With LAK with a full core hole on r²SCAN geometries, we obtain for an O atom (neighbours Zn at 2.05 Å (which has 4 O), Ga at 2.05 Å (5 O), In at 2.17 Å (5 O), In at 2.23 Å (5 O)) in a-In–Ga–Zn–O with cation ratio In:Ga:Zn = 4:1:1 (defect-free, quenched sample 4, 1 eV broadening, energy scale calibrated to ZnO's measured peak) (remark: not checked against measurements; a learned potential made the glass) a X-ray absorption cross-section σ at O K-edge peak 1 of 3 of 0.97 Mb, an oxygen K-edge photoabsorption cross section at peak 2 of 3 of 0.70 Mb and an O K-edge XANES intensity at the top of peak 3 of 3 (as a cross section) of 0.56 Mb.